Simulation summary

crystal & space group & case & method & calculated lowest direct band-gap energy E_dir [eV] \\
\hline
SrPbSO6 & P312 & on the lattice of SrGeSO6 & DFT (r2SCAN) & 3.487 \\